Task: estimate the r2SCAN+rVV10 result for HfI4 on an amorphous Al2O3 film surface with [OH] = 7.2 nm⁻² (0.90 intact molecules per nm²) (remark: one small patch, and a learned potential made the glass; the surface is metastable, as it has a lower form; a bond of the surface opens).
Answer: shortest I-Al bond length between adsorbate and surface 2.81 Å, shortest Hf-O bond length between adsorbate and surface 2.16 Å, shortest O-H···I hydrogen bond length, from surface H to acceptor I 2.56 Å and largest change in Hf–I bond distance upon adsorption 0.273 Å

Task: estimate the rev-vdW-DF2 result for I2 adsorbed on Al-terminated γ-TiAl(110).
Answer: minimum adsorbate–surface I–Al distance 2.77 Å and d(I–I) in the adsorbate 3.06 Å

Q: What does rev-vdW-DF2 give for I* on N-precovered, Al/Sc-terminated Al3Sc(111) (12.1 N/nm²) (lateral cell area: 1.16 nm²) (remark: the surface itself rearranges; the layer has a lower arrangement that the search missed; may include a further rebuilding of the surface)?
A: The minimum adsorbate–surface I–Al distance is 2.75 Å and the minimum adsorbate–surface I–Sc distance is 3.38 Å.

Task: estimate the rev-vdW-DF2 result for AlI4 adspecies on the Al termination of Al3Ti(110) (remark: a pose with a barely broken bond is lower; some starts fell apart, so it may be short-lived).
Answer: minimum adsorbate–surface I–Al distance 2.89 Å and maximum Al–I bond distance in the adsorbate 2.63 Å